Simulation summary

crystal; space group; case; functional; remark; result
Ni2Al3; P-3m1; P migration by the interstitial mechanism, at rest P takes a site of Al and pushes that atom out, in the fastest direction, within the (001) plane; r2SCAN+rVV10 + harmonic transition-state theory on rescaled r2SCAN geometries and vibrations; "not checked against measurements; one saddle of the network is mostly a move of host atoms, with an assumed prefactor; most of the impurity would be trapped at vacancies, so a measured diffusivity would be lower"; "log10 of the diffusivity in m²/s (100 °C) -20.1; log10 of the diffusivity in m²/s (400 °C) -14.0; log10 of the diffusivity in m²/s (800 °C) -11.2; activation energy of diffusion (Arrhenius slope at 400 °C) 1.00 eV; log10 of the diffusion prefactor D0 in m²/s (400 °C) -6.5"
polar orthorhombic HfO2 (space group 29) with cation-site Y at 12.5% and compensating O vacancies on 3.12% of the O sublattice; -; (001)-oriented film at -2% epitaxial strain, biaxial, one Hf28Y4O62 special quasirandom structure, uniform switching in which polar layers become spacers and vice versa; HSE06 on r2SCAN+rVV10 geometries; "not checked against measurements; includes an atom's hop to another site"; switching barrier 49.9 meV per formula unit
Si0.5Ge0.5(100)-(2×1), with one F on each dimer atom; -; "etch step (*Ge)GeF3 + *Ge-F → *Ge + *Ge + GeF4(g) (GeF4 leaving, with a neighbour's F; once the site has reacted with 2 F2), surface unit cell of 1.22 nm²"; RPBE//r2SCAN+rVV10; "r2SCAN+rVV10 missed its lab check on desorption; one random arrangement of the alloy"; "reaction energy (to the separated products) 0.06 eV; desorption energy of the gaseous product -0.30 eV"
interstitial H near the interface of amorphous Al2O3 on monolayer MoS2; -; 1.0 Å into the amorphous Al2O3 from interface 1, bonded to 1 O at charge +1, bonded to 1 S at charge -1; TASK; "one site in one model; one charge is only metastable; not converged with the cell's size; its depth differs with its charge; the same calculation in HSE06 missed its lab check"; transition level above valence band of monolayer MoS2 (+1/-1) 2.71 eV
a-InZnO (In:Zn = 2:1); -; "Zn atom (bonded to 4 O; 3.74 Å from the defect) at an O vacancy (charge +2; the missing O was bonded to 4 In; nearest metals In at 2.4 Å, In at 2.4 Å, In at 2.7 Å, In at 2.9 Å and Zn at 3.6 Å)"; r2SCAN; "such values missed their lab check; a learned potential made the glass"; "quadrupole coupling C_Q of ⁶⁷Zn 14.4 MHz; field-gradient asymmetry η 0.46"
H2* splitting into 2 H* on Ru(10-15) precovered with 1.8 dmpd per nm²; -; 1.69 nm² cell, dmpd: 2,4-dimethylpentadienyl; RPBE//rev-vdW-DF2; "an adsorbed state may be short-lived; it may split as it lands"; activation barrier from the adsorbed reactant 0.00 eV
zinc-blende ZnS; F-43m; P on S's site, net spin 0 μB at charge +3 and 1 μB at charge +2; r2SCAN; "it has rearranged away from the named sites; one charge is never the lowest (negative U); one charge would lose its carrier to a band; from an extrapolated curve; such values missed their lab check"; relaxation energy (charge +3, from the geometry of charge +2) 1.28 eV
non-crystalline Ga2O3; -; "Ga atom (bonded to 4 O; to 5 O without the defect; 2.51 Å from the defect) at an O vacancy (charge 0; the missing O was bonded to 3 Ga; nearest metals Ga at 1.4 Å, Ga at 1.7 Å, Ga at 2.5 Å, Ga at 3.3 Å and Ga at 3.4 Å)"; r2SCAN; "such values missed their lab check; a learned potential made the glass"; "quadrupole coupling C_Q of ⁷¹Ga 14.6 MHz; field-gradient asymmetry η 0.69"
copper (Cu); Fm-3m; substitutional Ag-S pair (both on Cu sites), 108 atoms in the defect-free supercell; RPBE on rescaled r2SCAN geometries; the same calculation in r2SCAN missed its lab check on indium's pairs in Cu and Ag; binding energy (of the most stable configuration found, positive if they attract) 0.050 eV
γ-polytype InSe (R3m) where Ge occupies 6.25% of the In sites, dopant density 1.1 × 10²¹ cm⁻³; -; layered bulk, q = 0 dopants in a periodic supercell, site adjacent to 3 Se and 1 In on the +z side of its layer, cell fixed at the host r2SCAN+rVV10 lattice, dopant site 3m, spin-orbit coupling not included; r2SCAN on r2SCAN+rVV10 geometries; "not checked against measurements; another form is close in energy, and other methods may prefer it; its carriers are neither clearly free nor bound; the conduction band edge is ill-defined"; "shift on doping of the lowest level into which the conduction band edge splits -0.632 eV; spectral weight of the lowest level into which the conduction band edge splits 38 %; shift on doping of the second-lowest level into which the conduction band edge splits 0.202 eV; spectral weight of the second-lowest level into which the conduction band edge splits 59 %"
amorphous In-Ga-Zn oxide (In:Ga:Zn = 4:1:1); -; "Ga atom (bonded to 4 O; 3.14 Å from the defect) at interstitial H (charge -1; as H on metal; nearest metals Ga at 1.6 Å, Zn at 1.8 Å, In at 2.5 Å, Zn at 2.7 Å and Ga at 3.1 Å)"; LAK on r2SCAN geometries; "such values missed their lab check; a learned potential made the glass; usually not the lowest form at this charge; includes a lasting rearrangement of the glass; the sign means little, as η is near 1"; quadrupole coupling C_Q of ⁷¹Ga 12.0 MHz
α-quartz silica; -; pair made of a boron atom occupying a silicon lattice site and the lithium interstitial, charge state +1, total spin 1/2, approximate point group C1; r2SCAN on HSE06 geometries; -; "net spin on all the B atoms 0.00 electrons; net spin on all the Li atoms 0.00 electrons; net spin on all the O atoms 1.02 electrons; net spin on all the Si atoms -0.01 electrons"